1. bare Co(0001), surface Co atom (bonded to 9 Co, and to Ru of the adsorbate; 0.1 Å above the adsorbate-free surface's top heavy atom; one of 2 alike) beside intact adsorbed (benzene)(1,3-cyclohexadiene)ruthenium, coverage 1.19 per nm²: PBEsol ΔSCF on r2SCAN+rVV10 geometries (remark: its lab check passed, but had no case like this; partly dissociated, with a bond stretched by over 18%; its calibration, in a metal, may not carry over; about the mean of a spin-split line) Co 2p3/2 core-level binding energy (CLBE, Fermi-level reference, aligned to one measured peak) 778.21 eV
2. clean CoSi₂(111) with the surface stacking sequence Si/Co/Si, surface Co atom (bonded to 7 Si, and to Zr of the adsorbate; 0.6 Å below the adsorbate-free surface's top heavy atom; one of 3 alike) beside intact adsorbed ZrCp(NMe2)3, 0.91 nm⁻² coverage: PBEsol ΔSCF on r2SCAN+rVV10 geometries (remark: its lab check passed, but had no case like this; partly dissociated, with a bond stretched by over 18%; its calibration, in a metal, may not carry over) Co 2p3/2 core-level binding energy (CLBE, Fermi-level reference, aligned to one measured peak) 778.43 eV